At the HSE06 level, NbRu4Al (F-43m) shows a volume of 14.9 Å³/atom.